When BaAgSbSe₃ (P2₁/m, No. 11) is calculated with MACE-MPA-0 (machine-learned potential), the incompressibility is 31 GPa.

When the (110) surface of Co2Pt (I4/mmm) (3.7 Å film) is calculated with HISS (remark: doubtful: it includes the strain energy of another functional's geometry), the surface formation energy is 1.49 J/m2.

We ran MS-B86bl on the (001) HfIn₂ surface (I4₁/amd, No. 141) (thickness t = 6.7 Å) and found that its vacuum work function is 3.93 eV.

We ran r2SCAN+D3(BJ) on As₄Se₃ (R-3m, No. 166) and found that its cell parameter a is 3.744 Å and its c is 39.61 Å.

We ran HSEsol on the (100) Pt₄Ni₅ surface (I4/mmm, No. 139) (thickness t = 7.8 Å) and found that its calculated bandgap energy is 0.00 eV.

We ran PBEsol on a (110) film of Hf3Nb2C3N2 (about 9 Å thick (on the ordered crystal's own axes), with Si for the outermost C) and found that its vacuum work function is 4.53 eV.

When a Bi_Sb center in Sr₂Rh₅Sb₄ (Fmmm, No. 69) (1 in every 12 substituted) is calculated with HSE06, the N(E) within ~0.4 eV of E_F is 0.407 states/eV per atom.

We ran PBEsol on WMo4Ge10 (Fmmm) (remark: without LO-TO splitting) and found that its highest-frequency Γ mode without LO–TO splitting is 274 1/cm.

We ran r2SCAN+rVV10 on NbWTe₄ (Cm, No. 8) and found that its volume is 26.4 Å³/atom.

When the (010) LiPoO₂Br surface (P2₁/m, No. 11) (thickness t = 4.1 Å) is calculated with PBEsol, the CBM depth below vacuum is 3.92 eV.

We ran PET-OMAD-S (machine-learned potential) on NaGaAs (C2/m, No. 12) and found that its volume is 23.0 Å³/atom.

We ran SevenNet-0+D3(BJ) (machine-learned potential) on Ba₂Sr₂Zn₃F₁₄ (P3, No. 143) and found that its volume is 14.8 Å³/atom.

We ran HSEsol on the (110) ordered CdSe₀.₅Te₀.₅ surface (I-42d, No. 122) (thickness t = 8.9 Å) and found that its calculated bandgap energy is 2.10 eV.

We ran LDA on a neutral Ga-on-In antisite (site 1 of 4) in In2Ga2P3As (P1) (32-atom cell, from the pure elements) (remark: doubtful: it includes the strain energy of another functional's geometry) and found that its E_form is -0.22 eV.

When BaZnBiSb (I4/mmm, No. 139) is calculated with SG4 (remark: doubtful: it includes the strain energy of another functional's geometry), the heat of formation is -0.59 eV per atom.

We ran SCAN+rVV10 on an In_Zn center in LiNbO3-type ZnTiO₃ (R3c, No. 161) (1 in every 8 substituted) (remark: doubtful: it includes the strain energy of another functional's geometry) and found that its energy of substitution is 1.23 eV.

When the (010) WRh₅ surface (Amm2, No. 38) (thickness t = 4.1 Å) is calculated with HSE06, the vacuum work function is 4.15 eV.

We ran HISS on the (101) surface of Zr2N2O (I4/mmm) (11.3 Å film) (remark: doubtful: it includes the strain energy of another functional's geometry) and found that its surface formation energy is 1.11 J/m2.

When a P_C center (site 2 of 2) in Ti₅C₄N (R-3m, No. 166) (1 in every 16 substituted) is calculated with r2SCAN, the N(E) within ~0.4 eV of E_F is 0.245 states/eV per atom.

We ran HSE03 on a Sn_As center (site 4 of 4) in In₂GaPAs₂ (Pm, No. 6) (1 in every 8 substituted) and found that its calculated occupied-unoccupied gap is 0.000 eV.

We ran HSEsol on RuPt₅Ag₄Cu₄ (P1, No. 1) and found that its calculated bandgap energy is 0.00 eV.

When a Sb_Pt center in alpha-Pt₂Si (1 in every 16 substituted) is calculated with r2SCAN, the energy of substitution is 3.79 eV.

We ran HSE06 on a V_Ge× center (next to 2 Ni, 4 Pt and 2 Ru) in RuPt₄NiGe₄ (Amm2, No. 38) (30-atom supercell, elemental reference states) (remark: doubtful: it includes the strain energy of another functional's geometry) and found that its E_form is 2.24 eV.

When the (100) Hf₂WIrO₈ surface (Cmm2, No. 35) (thickness t = 10.2 Å) is calculated with r2SCAN-L (remark: doubtful: it includes the strain energy of another functional's geometry), the surface formation energy is 1.83 J/m2.